Computed values

Task: estimate the r2SCAN+rVV10 result for the reaction O-H* + MoCl5 → O-MoCl4* + HCl at a full inhibitor layer of acetic acid (bound by AcOH + OH* → C2H3O2* + H2O; 0.7 per nm²) on methylated amorphous SiO2 with 2.8 × 10¹⁴ Si-CH3/cm² and 1.4 × 10¹⁴ OH/cm² (SiOCH model) (in-plane cell area 1.45 nm²) (remark: not checked against measurements; one patch of a glass that a learned potential made; the slab may have a lower form).
Answer: energy of the transition state with respect to the separated reactants 1.63 eV, reaction barrier from the adsorbed state 2.13 eV, ΔE_TS, inhibited minus uninhibited surface, each at its best site 1.78 eV, reaction energy to the adsorbed products, relative to the separated reactants -0.17 eV and reaction energy from the separated reactants to the separated products 0.17 eV

Q: What does optB88-vdW//r2SCAN+rVV10 give for the reaction MoOCl4 → MoOCl3* + Cl* at a full inhibitor layer of 3-hexyne (bound by hexyne → C6H9* + ½ H2; 3.4 per nm²), less one molecule per cell, on bare tungsten(110) (in-plane cell area 1.48 nm²) (remark: not checked against measurements; from a constrained structure, not a true saddle)?
A: The energy of the transition state with respect to the separated reactants is -4.80 eV.

Q: What does HSE06-D3(BJ)//r2SCAN+rVV10 give for the reaction O-H* + HfCl4 → O-HfCl3* + HCl at a full inhibitor layer of (dimethylamino)trimethylsilane (bound by SiMe3(NMe2) + H* → SiC3H9* + C2H7N; 2.0 per nm²) on β-Si3N4(0001) surface terminated with 6.0 OH nm⁻² and 6.0 NH nm⁻² (in-plane cell area 1.50 nm²) (remark: not checked against measurements; from a constrained structure, not a true saddle; the slab has a lower form)?
A: The energy of the transition state with respect to the separated reactants is 0.77 eV, the reaction barrier from the adsorbed state is 1.22 eV and the ΔE_TS, inhibited minus uninhibited surface, each at its best site is 0.75 eV.

Q: What does optB88-vdW//r2SCAN+rVV10 give for the reaction RuCp2 → C10H9Ru* + H* (by C-H scission, with the H going to the surface's N; RuCp2 = bis(cyclopentadienyl)ruthenium) at a full inhibitor layer of butanethiol (bound by BuSH → C4H9S* + ½ H2; 5.6 per nm²) on bare TiN(100) (1.78 nm² cell) (remark: not checked against measurements; from a constrained structure, not a true saddle; the inhibitors move aside, over an unknown barrier; the reference layer relaxed to a lower form)?
A: The energy of the transition state with respect to the separated reactants is 6.15 eV, the reaction barrier from the adsorbed state is 6.73 eV and the ΔE_TS, inhibited minus uninhibited surface, each at its best site is 5.84 eV.

Task: estimate the r2SCAN+rVV10 result for the reaction O-H* + HfCl4 → O-HfCl3* + HCl at a full inhibitor layer of acetic acid (bound by AcOH + OH* → C2H3O2* + H2O; 5.7 per nm²), less one molecule per cell, on native oxide of Co metal (wurtzite CoO(0001) model, 5.7 bridging OH groups per nm²) (in-plane cell area 1.40 nm²) (remark: not checked against measurements; from a constrained structure, not a true saddle; the products lie above the transition state).
Answer: energy of the transition state with respect to the separated reactants -1.39 eV and ΔE_TS, inhibited minus uninhibited surface, each at its best site 1.12 eV

Task: estimate the HSE06-D3(BJ)//r2SCAN+rVV10 result for the reaction Mo(CO)6 → Mo(CO)5* + CO at a full inhibitor layer of hexanethiol (bound by HexSH + OH* → C6H13S* + H2O; 4.5 per nm²), less one molecule per cell, on amorphous Al2O3 with 7.2 OH per nm² (1.11 nm² cell) (remark: not checked against measurements; from a constrained structure, not a true saddle; one patch of a glass that a learned potential made; the slab has a lower form).
Answer: energy of the transition state with respect to the separated reactants 2.07 eV and reaction barrier from the adsorbed state 2.65 eV

Task: estimate the optB88-vdW//r2SCAN+rVV10 result for the reaction [C6H15O3Si]* + Ru(EtCp)(dmpd) → dmpd* + [C6H15O3Si]Ru(EtCp)* (Ru(EtCp)(dmpd) = (2,4-dimethylpentadienyl)(ethylcyclopentadienyl)ruthenium) at a full inhibitor layer of trimethoxy(propyl)silane (bound by Si(nPr)(OMe)3 → SiC6H15O3* + ½ H2; 1.9 per nm²) on bare ruthenium(0001) (in-plane cell area 1.57 nm²) (remark: not checked against measurements; from a constrained structure, not a true saddle).
Answer: energy of the transition state with respect to the separated reactants 3.27 eV and reaction barrier from the adsorbed state 4.19 eV

Q: What does optB88-vdW//r2SCAN+rVV10 give for the reaction [C4H9S]* + CoCp2 → C5H5* + [C4H9S]Co(C5H5) (CoCp2 = bis(cyclopentadienyl)cobalt) at a full inhibitor layer of butanethiol (bound by BuSH → C4H9S* + ½ H2; 6.1 per nm²) on bare Cu(111) (1.48 nm² cell) (remark: not checked against measurements; an inhibitor lifts off the surface, over an unknown barrier; from a constrained structure, not a true saddle)?
A: The energy of the transition state with respect to the separated reactants is 3.38 eV and the reaction barrier from the adsorbed state is 3.88 eV.

Q: What does ωB97M-V//r2SCAN+rVV10 give for the reaction [C4H10N]* + HfCl4 → Cl* + [C4H10N]HfCl3 at a full inhibitor layer of butylamine (bound by BuNH2 + OH* → C4H10N* + H2O; 4.2 per nm²) on amorphous HfO2 with 6.7 OH per nm² (1.19 nm² cell) (remark: not checked against measurements; one patch of a glass that a learned potential made)?
A: The energy of the transition state with respect to the separated reactants is -0.17 eV, the reaction barrier from the adsorbed state is 0.82 eV, the reaction energy to the adsorbed products, relative to the separated reactants is -0.48 eV and the reaction energy from the separated reactants to the separated products is 0.42 eV.